Calculated properties

## aqueous Ge–Si cleavage reaction between HF₂⁻ and Ge(OSiH₃)₂(SiH₃)-SiH₃ (a molecular model of SiGe with a native oxide overlayer), 3 further explicit waters, etchant at 1 mol/L, associative path
PBE0-D3(BJ)/SMD//B3LYP-D4 results
remark: this method missed its lab check; no saddle was found, so a constrained structure stands in for it
Gibbs free energy of the first transition state (Ge-F bond formation) relative to the separated reactants at 25 °C: 44.7 kJ mol⁻¹
ΔG‡(TS2) with respect to the separated reactants for Ge–Si bond scission at 25 °C: 147.4 kJ mol⁻¹
G(TS3) − G(separated reactants) at 25 °C for forming the Ge–F bond with 2 H transfers: 148.0 kJ mol⁻¹

## Si-F bond cleavage in Si(SiH₃)₃-F (cluster model of halogen-etched Si) by aqueous OH⁻, 3 further explicit waters, etchant at 1 mol/L, associative path
r²SCAN-D4/SMD//B3LYP-D4 results
remark: this method missed its lab check; in ωB97M-V/SMD it lies below a neighboring minimum, so is no barrier from that side
activation free energy ΔG‡ from the isolated reactants to TS1 at 25 °C (H transfer with formation of the Si-O bond): 17.5 kJ mol⁻¹

## the aqueous cleavage of the Si-Cl bond of SiH3-Cl by F⁻, 3 further explicit waters, etchant at 1 mol/L, associative path
PBE0-D3(BJ)/SMD//B3LYP-D4 results
remark: this method missed its lab check; no saddle was found, so a constrained structure stands in for it; in ωB97M-V/SMD it lies below a neighboring minimum, so is no barrier from that side
Gibbs free energy of the first transition state (Si-F bond formation) relative to the separated reactants at 25 °C: 28.7 kJ mol⁻¹

## aqueous oxidation of the Si-C bond of Si(OH)3-CH2SiH3 (a cluster model of SiC or SiCO) by H2O2, 3 further explicit waters, etchant at 1 mol/L, multistep oxidation
r²SCAN-D4/SMD//B3LYP-D4 results
remark: this method missed its lab check; in ωB97M-V/SMD it lies below a neighboring minimum, so is no barrier from that side
first transition-state Gibbs energy referenced to infinitely separated reactants (silicon–oxygen bond formation and 2 hydrogen transfers, 25 °C): 76.6 kJ mol⁻¹

## HF₂⁻-mediated Si–O bond scission in aqueous SiF₃-OSi(CH₃)₃ (a molecular model of a silylated oxide or low-dielectric-constant film), 3 further explicit waters, etchant at 1 mol/L, associative path
LC-ωPBE-D3(BJ)/SMD//B3LYP-D4 results
remark: this method missed its lab check; no saddle was found, so a constrained structure stands in for it
Gibbs free energy of the first transition state (Si-F bond formation) relative to the separated reactants at 25 °C: 33.5 kJ mol⁻¹

## the aqueous cleavage of the Si-O bond of SiF3-OSi(CH3)3 (a cluster model of a silylated oxide or low-k film) by F⁻, 3 further explicit waters, etchant at 1 mol/L, associative path
PBE0-D3(BJ)/SMD//B3LYP-D4 results
remark: this method missed its lab check; no saddle was found, so a constrained structure stands in for it
Gibbs free energy of the first transition state (Si-F bond formation) relative to the separated reactants at 25 °C: 36.8 kJ mol⁻¹

## breaking of the Si-Ge bond in a cluster model of SiGe, SiH₂F-GeH₃, on reaction with OH⁻ in the aqueous phase, 3 further explicit waters, etchant at 1 mol/L, associative path
ωB97M-V/C-PCM//B3LYP-D4 results
remark: this method missed its lab check; no saddle was found, so a constrained structure stands in for it; in ωB97M-V/SMD it lies below a neighboring minimum, so is no barrier from that side
activation free energy ΔG‡ from the isolated reactants to TS1 at 25 °C (H transfer with formation of the Si-O bond): 38.3 kJ mol⁻¹

## aqueous cleavage of the Si-O bond of SiH-O at a corner of the cage Si4O6, whose other corners bear H (a cluster model of hydrogen silsesquioxane) by H3PO4, 3 further explicit waters, etchant at 1 mol/L, associative path
ωB97M-V/C-PCM//B3LYP-D4 results
remark: this method missed its lab check; in ωB97M-V/SMD it lies below a neighboring minimum, so is no barrier from that side
Gibbs free energy of the first transition state (Si-O bond formation) relative to the separated reactants at 25 °C: 32.6 kJ mol⁻¹

## the aqueous cleavage of the As-O bond of As(OH)2-OAs(OH)2 (a cluster model of the native oxide of a III-V compound of As) by acid hydrolysis with H3O⁺, 3 further explicit waters, etchant at 1 mol/L, associative path
ωB97M-V/SMD//B3LYP-D4 results
remark: this method missed its lab check; in ωB97M-V/SMD it lies below a neighboring minimum, so is no barrier from that side; probably too high, as the hydronium must stay beside the bond
Gibbs free energy of the first transition state (As-O bond formation) relative to the separated reactants at 25 °C: 57.5 kJ mol⁻¹
Gibbs energy of the As–O cleavage/H-transfer transition state TS2 at 25 °C relative to the reactants at infinite separation: 55.4 kJ mol⁻¹

## Ge–H bond scission by HF₂⁻(aq) in the SiGe model cluster Ge(SiH₃)F₂–H, 3 further explicit waters, etchant at 1 mol/L, associative path
LC-ωPBE-D3(BJ)/SMD//B3LYP-D4 results
remark: this method missed its lab check; no saddle was found, so a constrained structure stands in for it
Gibbs free energy of the first transition state (Ge-F bond formation) relative to the separated reactants at 25 °C: 16.6 kJ mol⁻¹

## two-HF pathway for W–O cleavage in the WO₂(OH)-OWO₂OH model of WO₃ in aqueous solution, 3 further explicit waters, etchant at 1 mol/L, its parts already together, a path on which the metal first binds the new group
r²SCAN-D4/SMD//B3LYP-D4 results
remark: this method missed its lab check; in ωB97M-V/SMD it lies below a neighboring minimum, so is no barrier from that side; includes the metal's uptake of water; the metal may hold too few waters; forms with a further bridge, which can be much lower, were left out
Gibbs free energy of the first transition state (W-F bond formation) relative to the separated reactants at 25 °C: 0.5 kJ mol⁻¹

## the aqueous cleavage of the Si-H bond of SiH(GeH3)F-H (a cluster model of SiGe) by HF2⁻, 3 further explicit waters, etchant at 1 mol/L, associative path
ωB97M-V/SMD//B3LYP-D4 results
remark: this method missed its lab check; in ωB97M-V/SMD it lies below a neighboring minimum, so is no barrier from that side
activation free energy ΔG‡ from the isolated reactants to TS1 at 25 °C (H transfer with formation of the Si-F bond): 21.2 kJ mol⁻¹

## Si-Si bond oxidation by H₂O₂ in water (silicon cluster model Si(SiH₃)₂(OH)-SiH₃), 3 further explicit waters, etchant at 1 mol/L, multistep oxidation
PBE0-D3(BJ)/SMD//B3LYP-D4 results
remark: this method missed its lab check; in ωB97M-V/SMD it lies below a neighboring minimum, so is no barrier from that side
activation free energy ΔG‡ from the isolated reactants to TS1 at 25 °C (H transfer with formation of the Si-O bond): 74.0 kJ mol⁻¹

## HF-induced Si–O bond scission in Si(CH₃)₃–OSiH₃ (low-k OSG cluster model) in water, 3 further explicit waters, etchant at 1 mol/L, associative path
ωB97M-V/SMD//B3LYP-D4 results
remark: this method missed its lab check; in ωB97M-V/SMD it lies below a neighboring minimum, so is no barrier from that side
first transition-state Gibbs energy referenced to infinitely separated reactants (silicon–fluorine bond formation and 2 hydrogen transfers, 25 °C): 106.0 kJ mol⁻¹
ΔG_TS2 (Si-O breaking + 2 H transfers, T = 25 °C, relative to the free reactants): 103.6 kJ mol⁻¹

## aqueous oxidation of the Si-Si bond of Si(OSiH3)(SiH3)2-SiH3 (a cluster model of silicon under its native oxide) by H2O2, 3 further explicit waters, etchant at 1 mol/L, multistep oxidation
PBE0-D3(BJ)/SMD//B3LYP-D4 results
remark: this method missed its lab check; in ωB97M-V/SMD it lies below a neighboring minimum, so is no barrier from that side
first transition-state Gibbs energy referenced to infinitely separated reactants (silicon–oxygen bond formation and 2 hydrogen transfers, 25 °C): 81.0 kJ mol⁻¹

## the aqueous cleavage of the Si-O bond of Si(OSiH3)2F-OSiH3 (a cluster model of SiO2) by HCl, 3 further explicit waters, etchant at 1 mol/L, its parts already together, associative path
ωB97M-V/SMD//B3LYP-D4 results
remark: this method missed its lab check; in ωB97M-V/SMD it lies below a neighboring minimum, so is no barrier from that side
Gibbs free energy of the first transition state (Si-Cl bond formation) relative to the separated reactants at 25 °C: 73.4 kJ mol⁻¹

## aqueous oxidation of the Si-Si bond of SiH(SiH3)2-SiH3 (a cluster model of silicon) by H2O2 with F⁻, 3 further explicit waters, etchant at 1 mol/L, its parts already together, multistep oxidation
r²SCAN-D4/SMD//B3LYP-D4 results
remark: this method missed its lab check; in ωB97M-V/SMD it lies below a neighboring minimum, so is no barrier from that side
first transition-state Gibbs energy referenced to infinitely separated reactants (silicon–oxygen bond formation and 2 hydrogen transfers, 25 °C): 61.2 kJ mol⁻¹

## oxidation of Si(SiH₃)F₂-SiH₃ (a cluster analogue of silicon) at its Si-Si linkage by H₂O₂ plus HF in aqueous media, 3 further explicit waters, etchant at 1 mol/L, its parts already together, multistep oxidation
ωB97M-V/C-PCM//B3LYP-D4 results
remark: this method missed its lab check; in ωB97M-V/SMD it lies below a neighboring minimum, so is no barrier from that side
activation free energy ΔG‡ from the isolated reactants to TS1 at 25 °C (H transfer with formation of the Si-O bond): 44.4 kJ mol⁻¹

## H₂O₂ oxidation of the Ge–Ge linkage of GeH₂F-GeH₃ (a molecular model of germanium) in water, 3 further explicit waters, etchant at 1 mol/L, multistep oxidation
LC-ωPBE-D3(BJ)/SMD//B3LYP-D4 results
remark: this method missed its lab check; in ωB97M-V/SMD it lies below a neighboring minimum, so is no barrier from that side
first transition-state Gibbs energy referenced to infinitely separated reactants (germanium–oxygen bond formation and 2 hydrogen transfers, 25 °C): 67.0 kJ mol⁻¹

## Si-Cl bond cleavage in SiH(SiH₃)₂-Cl (cluster model of halogen-etched Si) by aqueous HF₂⁻, 3 further explicit waters, etchant at 1 mol/L, associative path
PBE0-D3(BJ)/SMD//B3LYP-D4 results
remark: this method missed its lab check; no saddle was found, so a constrained structure stands in for it
activation free energy ΔG‡ from the isolated reactants to TS1 at 25 °C (H transfer with formation of the Si-F bond): 32.2 kJ mol⁻¹
ΔG‡(TS2) with respect to the separated reactants for Si–Cl bond scission at 25 °C: 40.8 kJ mol⁻¹

## aqueous Si-N acid hydrolysis of Si(NHSiH₃)₂(NH₂)-NH₂ (SiN cluster model) with H₃O⁺, 3 further explicit waters, etchant at 1 mol/L, associative path
LC-ωPBE-D3(BJ)/SMD//B3LYP-D4 results
remark: this method missed its lab check; the vibrations don't confirm a saddle
Gibbs free energy of the first transition state (Si-O bond formation) relative to the separated reactants at 25 °C: 5.2 kJ mol⁻¹

## H₃O⁺-mediated hydrolysis of the Si–C bond of the SiC or SiCO model cluster SiF₃-CH₂SiH₃ in water, 3 further explicit waters, etchant at 1 mol/L, associative path
ωB97M-V/SMD//B3LYP-D4 results
remark: this method missed its lab check; in ωB97M-V/SMD it lies below a neighboring minimum, so is no barrier from that side; the vibrations don't confirm a saddle; probably too high, as the hydronium must stay beside the bond
Gibbs free energy of the first transition state (Si-O bond formation) relative to the separated reactants at 25 °C: 61.4 kJ mol⁻¹

## the aqueous cleavage of the Hf-N bond of Hf(NH2)3-NHHf(NH2)3 (a cluster model of a nitrogen-rich nitride of Hf) by HCl, 3 further explicit waters, etchant at 1 mol/L, its parts already together, a path on which the metal first binds the new group
LC-ωPBE-D3(BJ)/SMD//B3LYP-D4 results
remark: this method missed its lab check; the vibrations don't confirm a saddle; includes the metal's uptake of water; the metal may hold too few waters; forms with a further bridge, which can be much lower, were left out
Gibbs free energy of the first transition state (Hf-Cl bond formation) relative to the separated reactants at 25 °C: -434.6 kJ mol⁻¹

## H₃PO₄-induced Si–O bond scission in Si(OSiH₃)₂(CH₃)–OSiH₃ (low-k OSG cluster model) in water, 3 further explicit waters, etchant at 1 mol/L, associative path
r²SCAN-D4/SMD//B3LYP-D4 results
remark: this method missed its lab check; in ωB97M-V/SMD it lies below a neighboring minimum, so is no barrier from that side
Gibbs free energy of the first transition state (Si-O bond formation) relative to the separated reactants at 25 °C: 77.4 kJ mol⁻¹